| crystal | space group | system | functional | remark | result |
|---|---|---|---|---|---|
| H interstitial near the Si4O5N2–Si(001) interface | - | interface 1, 4.3 Å deep in a-Si4O5N2, charge +1 with 1 N neighbours, charge -1 with 1 Si neighbours, Fermi energy at the silicon valence-band top, H2-molecule reservoir | r2SCAN | one site in one model; its depth differs with its charge; not checked against measurements | defect formation energy in charge state +1 0.97 eV |
| low-cristobalite SiO2 (101) facet carrying trimethylsilyloxy groups at 2.4/nm² and OH at 2.4/nm² | - | C atom (in a molecule with no bond to the surface; bonded to 2 N) of intact adsorbed 1,3-dimethylimidazol-2-ylidene, coverage = 0.61/nm2 | HSE06 ΔSCF on r2SCAN+rVV10 geometries | its lab check passed, but had no case like this; one of several forms of this termination | C 1s BE (vs. E_vac of the adsorbate-free surface, one-point calibration to experiment) 290.44 eV |
| OH/H-terminated Si(100)-(2×1) (one of each per dimer, all OH on the same side of the dimer row) | - | C atom (in a molecule with no bond to the surface; bonded to 3 H and C) of intact adsorbed EtCOOH, coverage = 0.85/nm2 | PBEsol ΔSCF on r2SCAN+rVV10 geometries | not checked against measurements; the surface is metastable, as it has a lower form; at best metastable, as a reacted form is lower | core-level shift of C 1s with respect to the C bonded to 3 H and C in gaseous propanoic acid -1.07 eV |
| monoclinic HfO2 | - | oxygen vacancy adjacent to a calcium-on-hafnium substitution, O site type: 3 × Hf at mean 2.08 Å, spin polarization 0 μB at q = 0 and 1 μB at q = -1, metastable minimum used for q = -1 | HISS | - | mass-weighted displacement ΔQ between charge states 0 and -1 3.53 amu^½ Å; largest atomic displacement between the 0 and -1 charge states 0.31 Å |
| Ru | No. 194 | beryllium diffusion via vacancies, occupying the Ru lattice site, associated with a missing Ru atom | RPBE on r2SCAN geometries | the same calculation in r2SCAN missed its lab check on differences between solutes | activation energy of diffusion with equilibrium vacancies 3.97 eV; diffusion activation energy at constant vacancy concentration 1.32 eV |
| non-crystalline In2O3 | - | O atom (of a hydroxyl; neighbours In at 2.12 Å (which has 5 O), In at 2.19 Å (6 O); H at 0.988 Å; 0.99 Å from the defect) at interstitial H (charge +1; as a hydroxyl; nearest metals In at 2.5 Å, In at 2.6 Å, In at 2.7 Å, In at 2.8 Å and In at 3.0 Å), convolved with a 1 eV broadening function, energies calibrated on the observed peak of ZnO | LAK with a full core hole on r2SCAN geometries | such values missed their lab check; a learned potential made the glass | O K-edge XANES onset energy at σ = 0.25 Mb 533.16 eV; absorption-weighted mean photon energy ⟨E⟩ at the O K edge from 528 to 548 eV 539.44 eV; oxygen K-edge absorption peak energy (1st of 3 peaks) 534.7 eV; O K-edge absorption peak energy (2nd of 3 peaks) 536.8 eV; photon energy at the 3rd of 3 O K-edge absorption maxima 540.8 eV |
| Ta4N5 | I4/m | O migration by the interstitial mechanism, in the slowest direction, within the (001) plane | RPBE + harmonic transition-state theory on rescaled r2SCAN geometries and vibrations | not checked against measurements; most of the impurity would be trapped at vacancies, so a measured diffusivity would be lower | log₁₀ D (D in m²/s) at 100 °C -36.8; log₁₀ D (D in m²/s) at 400 °C -23.2; log₁₀ D (D in m²/s) at 800 °C -16.9; effective activation energy of diffusivity, −kB d(ln D)/d(1/T), at 400 °C 2.26 eV; log₁₀[D₀/(m² s⁻¹)] at 400 °C -6.2 |
| H-covered AlN(0001) | - | reaction H2O(g) + H* → OH* + H2(g) (exchange with a surface group; the molecule's H atom bonds to the surface group's H atom, and the rest of the molecule stays on the surface) at a surface Al atom, H on three top atoms in four, 1.00 nm² cell | RPBE//r2SCAN+rVV10 | not checked against measurements | energy of adsorption before reaction, with negative values for bound states -1.48 eV; energy change on going from the separated reactants to the separated products -1.35 eV; E(adsorbed products) − E(separated reactants), before desorption -1.14 eV; E_des of the gaseous product -0.20 eV |
| MoCp(CO)2(NO) adsorbed on Mo(110) precovered with 9.1 CO per nm² | - | A = 1.75 nm² | rev-vdW-DF2 | an adsorbed state may be short-lived | total net Bader charge summed over the adsorbate atoms -2.33 e; change in work function due to adsorption -0.60 eV; highest harmonic wavenumber of the adsorbate 3170 cm^-1 |
| alpha-Al2O3 | No. 167 | gallium-on-aluminum substitution adjacent to a carbon-on-aluminum substitution, most stable configuration of each charge state | DD-r2SCAN | not checked against measurements | relaxation volume for q = +1, EF at the VBM 4.6 Å³; relaxation volume of the defect with charge +1, electron chemical potential at the CBM 12.6 Å³; strain derivative of the defect formation energy, dE_f/dε, for biaxial tension in the (001) plane, q = +1, EF at the VBM 72 meV/%; dE_f/dε for uniaxial stress ∥ [100] (ε > 0 in tension, q = +1, EF = E_VBM, min. over orientations) 21 meV/%; maximum strain derivative of the defect formation energy over orientations, uniaxial tension along [100], charge state +1, Fermi level at the VBM 29 meV/% |
| the product complex of the gas-phase protolysis Zr(N(CH3)2)4 + HI → Zr(N(CH3)2)3I + HN(CH3)2 | - | singlet | r2SCAN-D4//ωB97X-D3(BJ) | not checked against measurements | enthalpy change from the free reactants at 298 K -170.3 kJ mol⁻¹ |
| amorphous Ga-Zn oxide (Ga:Zn = 5:1) | - | O atom (neighbours Ga at 1.85 Å (which has 4 O), Ga at 1.88 Å (5 O), Zn at 2.02 Å (4 O)), defect-free, quenched sample 1, 1 eV broadening, energy scale calibrated to ZnO's measured peak | r2SCAN with half a core hole | not checked against measurements; a learned potential made the glass | O K-edge XAS peak cross-section (1st of 3 peaks) 1.25 Mb; σ_abs at O K-edge peak 2 of 3 1.20 Mb; O K-edge absorption cross section at the 3rd of 3 peaks 0.76 Mb |
| vacancy on the C site near the interface of SiO2 on the polar faces of 4H-polytype SiC, model 3 | - | SiC side of interface 1 between Si-face 4H-SiC(0001) and SiO2, depth 3.8 Å, site with bonds to 4 Si | HISS | one site in one model; the same calculation in HSE06 missed its lab check | effective correlation energy U for defect charge q = +1 0.17 eV; effective correlation energy U for defect charge q = 0 1.33 eV; effective correlation energy U for defect charge q = -1 0.04 eV |
| TaSi2 | No. 180 | freestanding 1.13 nm (10-11) film, 29 atomic planes, both surfaces truncated at the Si plane 0.67 Å above the next Si plane, current in the [1-210] direction at 300 K | PBEsol + non-self-consistent spin-orbit coupling on rescaled r2SCAN geometries | not checked against measurements | ballistic conductance per unit width 3.33 G₀/nm; ballistic conductance per unit area 0.229 ×10¹⁵ S/m²; ballistic conductance per area normalized to the bulk value 0.616; fraction of bulk conductivity at the same constant scattering time 0.279 |
| zinc blende Al0.75Sc0.25N with Mg on 8.33% of the cation sites and Zr on 8.33% of the cation sites | - | stress-free, one quasi-random Al28Sc12Zr4Mg4N48 cell | r2SCAN+rVV10 | - | effective coordination number of aluminum 4.0; average length of bonds to Al 1.914 Å; effective coordination number of scandium 3.9; average length of bonds to Sc 2.071 Å; effective coordination number of magnesium 4.0; average length of bonds to Mg 2.074 Å |
| H at an interstitial site in amorphous In-Zn oxide (In:Zn = 2:1 at. ratio) | - | model 6 (168 atoms/cell) | r2SCAN | a learned potential made the glass; not checked against measurements | ⟨E⟩ over all O sites minus E of the most stable configuration found, charge state +1 0.64 eV |